When tetragonal TaRu₃ (I4/mmm, tetragonal) (in the TaAl₃ lattice) is calculated with DFT-r2SCAN, the mean density of states in a window of roughly ±0.2 eV centred on E_F is 1.204 states/eV per atom, the Fermi-surface average of v_F is 3.733 10⁵ m/s, the polycrystalline shear modulus in the Voigt-Reuss-Hill approximation is 100.8 GPa, the polycrystalline Young's modulus (Hill) is 261.7 GPa, the C11 is 332.1 GPa and the C12 is 233.0 GPa.
When trigonal Sn₆SSeTe₄ (P3̄m1, trigonal) is calculated with vdW-DF2, the volume per atom is 34 Å³/atom.
We ran SevenNet-0 (machine-learned potential) on orthorhombic CaMn₂O₅ (Pmmn, orthorhombic) ([001] axis strained uniaxially by +2%) and found that its strain-induced change in total energy is 1.359 meV atom⁻¹ and its uniaxial normal stress (compression negative) is 1.865 GPa.
When tetragonal Al₃Cu₄ (I4/mmm, tetragonal) ([001] axis strained uniaxially by +0.5%) is calculated with DFT-r2SCAN, the computed E_gap is 0.0 eV. As measured, unstrained Al3Cu4 (monoclinic) has a band gap of 0 eV (metallic, no gap).
When Ru2CuAl3 (P4/mmm) is calculated with vdW-DF3-opt1, the E_f is -0.6 eV/atom.
When trigonal SrNiSO₆ (P312, trigonal) is calculated with MS1, the volume per atom is 12 Å³/atom.
When B3AlSb3As (Pmm2) is calculated with vdW-DF-cx (remark: doubtful: it includes the strain energy of another functional's geometry), the E_f is 0.3 eV/atom.
We ran LDA (VWN) on tetragonal ordered Ta₂Se₀.₂₅S₀.₇₅ (I4mm, tetragonal) (at 3 gigapascals) and found that its mean density of states in a window of roughly ±0.4 eV centred on E_F is 0.519 states/eV per atom.